Calculated properties

Within GGA-PBEsol, LiScNiSi (F-43m) (remark: without LO-TO splitting) is found to have a highest phonon wavenumber at q = 0 (without LO–TO splitting) of 461 cm^-1.